Q: What does DFT (r2SCAN) give for strontium sulfide (Pm-3m)?
A: The √⟨u²⟩ per Cartesian component for Sr at 0 K is 0.050 Å and the √⟨u²⟩ per Cartesian component for S at 0 K is 0.059 Å.

Task: estimate the DFT (r2SCAN) result for ordered Hg0.5Zn0.5S (P-4m2).
Answer: √⟨u²⟩ per Cartesian component for Hg at 0 K 0.045 Å, √⟨u²⟩ per Cartesian component for Zn at 0 K 0.049 Å and √⟨u²⟩ per Cartesian component for S at 0 K 0.051 Å

Task: estimate the DFT (r2SCAN) result for Gd3NbO7 (C222_1).
Answer: √⟨u²⟩ per Cartesian component for Gd at 0 K 0.032 Å, √⟨u²⟩ per Cartesian component for Nb at 0 K 0.032 Å and √⟨u²⟩ per Cartesian component for O at 0 K 0.058 Å

Task: estimate the DFT (r2SCAN) result for Nb4Ni2C (Fd-3m).
Answer: √⟨u²⟩ per Cartesian component for Nb at 0 K 0.034 Å, √⟨u²⟩ per Cartesian component for Ni at 0 K 0.042 Å and √⟨u²⟩ per Cartesian component for C at 0 K 0.051 Å

Q: What does DFT (r2SCAN) give for Cu2In2O5 (Pna2_1)?
A: The √⟨u²⟩ per Cartesian component for Cu at 0 K is 0.041 Å, the √⟨u²⟩ per Cartesian component for In at 0 K is 0.033 Å and the √⟨u²⟩ per Cartesian component for O at 0 K is 0.054 Å.

Task: estimate the r²SCAN+rVV10 result for β-silver iodide.
Answer: √⟨u²⟩ per Cartesian component for Ag at 0 K 0.065 Å and √⟨u²⟩ per Cartesian component for I at 0 K 0.054 Å

Task: estimate the DFT (r2SCAN) result for Ba2Ag2TeSeF2 (P4mm).
Answer: √⟨u²⟩ per Cartesian component for Ag at 0 K 0.055 Å, √⟨u²⟩ per Cartesian component for Ba at 0 K 0.039 Å, √⟨u²⟩ per Cartesian component for Te at 0 K 0.041 Å, √⟨u²⟩ per Cartesian component for Se at 0 K 0.047 Å and √⟨u²⟩ per Cartesian component for F at 0 K 0.067 Å

Task: estimate the r²SCAN+rVV10 result for MgCr2Te4 (Fd-3m).
Answer: √⟨u²⟩ per Cartesian component for Mg at 0 K 0.059 Å, √⟨u²⟩ per Cartesian component for Cr at 0 K 0.044 Å and √⟨u²⟩ per Cartesian component for Te at 0 K 0.039 Å

Q: What does DFT (r2SCAN) give for Cr4SnS8 (F-43m)?
A: The √⟨u²⟩ per Cartesian component for Cr at 0 K is 0.043 Å, the √⟨u²⟩ per Cartesian component for Sn at 0 K is 0.036 Å and the √⟨u²⟩ per Cartesian component for S at 0 K is 0.049 Å.

Task: estimate the DFT (r2SCAN) result for CsAlF4 (P-62m).
Answer: √⟨u²⟩ per Cartesian component for Cs at 0 K 0.047 Å, √⟨u²⟩ per Cartesian component for Al at 0 K 0.045 Å and √⟨u²⟩ per Cartesian component for F at 0 K 0.064 Å

Q: What does r²SCAN+U give for kukharenkoite Ba2Ce(CO3)3F?
A: The √⟨u²⟩ per Cartesian component for Ba at 0 K is 0.037 Å, the √⟨u²⟩ per Cartesian component for Ce at 0 K is 0.034 Å, the √⟨u²⟩ per Cartesian component for C at 0 K is 0.052 Å, the √⟨u²⟩ per Cartesian component for O at 0 K is 0.064 Å and the √⟨u²⟩ per Cartesian component for F at 0 K is 0.068 Å.

Task: estimate the r²SCAN+U result for CaNiP2O7 (P-1).
Answer: √⟨u²⟩ per Cartesian component for Ca at 0 K 0.051 Å, √⟨u²⟩ per Cartesian component for Ni at 0 K 0.041 Å, √⟨u²⟩ per Cartesian component for P at 0 K 0.040 Å and √⟨u²⟩ per Cartesian component for O at 0 K 0.057 Å

Q: What does DFT (r2SCAN) give for CuBSe2 (C2/m)?
A: The √⟨u²⟩ per Cartesian component for Cu at 0 K is 0.054 Å, the √⟨u²⟩ per Cartesian component for B at 0 K is 0.059 Å and the √⟨u²⟩ per Cartesian component for Se at 0 K is 0.043 Å.

Q: What does DFT (r2SCAN) give for Hf6N (P-31m)?
A: The √⟨u²⟩ per Cartesian component for Hf at 0 K is 0.030 Å and the √⟨u²⟩ per Cartesian component for N at 0 K is 0.052 Å.

Task: estimate the DFT (r2SCAN) result for LaPt (Cmcm).
Answer: √⟨u²⟩ per Cartesian component for La at 0 K 0.038 Å and √⟨u²⟩ per Cartesian component for Pt at 0 K 0.037 Å

Task: estimate the DFT (r2SCAN) result for α-CaAlF5 (C2/c).
Answer: √⟨u²⟩ per Cartesian component for Ca at 0 K 0.046 Å, √⟨u²⟩ per Cartesian component for Al at 0 K 0.044 Å and √⟨u²⟩ per Cartesian component for F at 0 K 0.066 Å